## lone Cu ad-atom directly on InP(110), with no layer in between
r2SCAN+rVV10 results
shortest distance to an P atom at the most stable adsorption site: 2.27 Å
height above the topmost atom of the clean surface at the most stable adsorption site: -0.20 Å
net Bader charge at the lowest-energy adsorption site: 0.16 e
Hirshfeld spin moment (absolute value) of the adsorbed atom at its global-minimum adsorption site: 0.20 μ_B